| formula | space group | case | theory | remark | result |
|---|---|---|---|---|---|
| BaCuAs | P-6m2 | - | DFT-r2SCAN | doubtful: the gap is so narrow that the bands may be inverted | mean electron mass 2.39 electron masses |
| monoclinic RbTlCuAuI4 | C2 | +1% strain along the [100] axis, no transverse cell relaxation | DFT-r2SCAN | - | lowest optical phonon at the zone centre (negative if imaginary) 19.11 cm⁻¹ |
| Na2Hg2TeSe | C2/m | - | DFT-HSE06 | doubtful: it relaxed to a cell whose proportions differ from the given one's by over 8% | volume 33.4 Å³ per atom |
| SnGe6Si | P3m1 | at 1 GPa | DFT-r2SCAN | - | lattice constant a 4.046 Å; lattice constant c 13.29 Å; density 5.135 g/cm³; mean distance to the nearest neighbour 2.460 Å; shortest distance from Sn to its first shell of neighbours 2.552 Å; longest distance from Sn to its first shell of neighbours 2.598 Å |
| GaAl3PAs3 | R3m | - | DFT-HSE06 | - | calculated smallest direct gap 2.136 eV |
| tetragonal Sc2ZrNbGe2 | P-4m2 | - | DFT-HSE06 | - | calculated band gap 0.00 eV |
| trigonal RhPt2Ga2 | P-3m1 | - | vdW-DF3-opt1 | - | density of states within about 0.2 eV of the Fermi level 0.218 states/eV per atom |
| HfZrInGa | P4mm | - | DFT-r2SCAN | - | density of states within about 0.2 eV of the Fermi level 0.606 states/eV per atom; mean Fermi velocity 4.560 10⁵ m/s; Drude plasma energy (mean over directions) 4.750 eV; Drude plasma energy (in the basal plane) 5.426 eV; Drude plasma energy (along c) 2.970 eV; resistivity times mean free path, ρλ (mean over directions) 13.23 10⁻¹⁶ Ω m² |
| monoclinic ZrTiSi2 | P2_1/m | - | DFT-HSE06 | - | lowest optical phonon at the zone centre (negative if imaginary) 163.3 cm⁻¹ |
| tetragonal BaCu2O2 | I4_1/amd | - | DFT-PBEsol | - | energy of formation -1.40 eV per atom |
| trigonal GaAl3N3As | P3m1 | -2.4% (0001) biaxial strain | DFT-r2SCAN | doubtful: the k-mesh, or the interpolation on it, may be too coarse; without LO-TO splitting | top optical phonon 730 cm⁻¹ |
| rhombohedral LaPdNiZn | R3m | - | DFT-r2SCAN | - | lowest optical phonon at the zone centre (negative if imaginary) 76.46 cm⁻¹ |